First-principles data

r2SCAN gives Au on Sr's site in cubic SrTiO3 in Pm-3m a Bader charge of the Au atom (defect charge +3) of 1.22 e, a Bader charge of the Au atom (defect charge +2) of 1.32 e, a Bader charge of the Au atom (defect charge +1) of 1.10 e and a Bader charge of the Au atom (defect charge -1) of 0.54 e. r2SCAN+rVV10 predicts that a gold dopant on a magnesium site (AuMg) in ordered Mg0.5Zn0.5Se in P-4m2 (ordered alloy) has a Bader charge of the Au atom (defect charge -1) of -0.01 e. r2SCAN predicts that gold at an interstitial site (Au_i) in cubic CaF2 (remark: the guest may have taken a host atom's site) has a Bader charge of the Au atom (defect charge +3) of 1.55 e, a Bader charge of the Au atom (defect charge +2) of 1.15 e and a Bader charge of the Au atom (defect charge -1) of -0.62 e. r2SCAN gives gold at an interstitial site (Au_i) in cubic La2O3 (remark: this charge state isn't settled) a Bader charge of the Au atom (defect charge +5) of 1.46 e, a Bader charge of the Au atom (defect charge +4) of 1.06 e, a Bader charge of the Au atom (defect charge -2) of -0.69 e and a Bader charge of the Au atom (defect charge -3) of -0.70 e. r2SCAN predicts that a gold dopant on a titanium site (AuTi) in ordered PbZr0.5Ti0.5O3 in R3m has a Bader charge of the Au atom (defect charge +1) of 1.81 e, a Bader charge of the Au atom (defect charge 0) of 1.54 e, a Bader charge of the Au atom (defect charge -1) of 1.27 e and a Bader charge of the Au atom (defect charge -3) of 0.43 e. r2SCAN+rVV10 gives a gold dopant on an antimony site (AuSb) in stibnite Sb2S3 (Wyckoff position 4c, coordinated by 6 S at an average distance of 2.84 Å) a Bader charge of the Au atom (defect charge +2) of 0.40 e, a Bader charge of the Au atom (defect charge 0) of 0.40 e and a Bader charge of the Au atom (defect charge -2) of 0.13 e.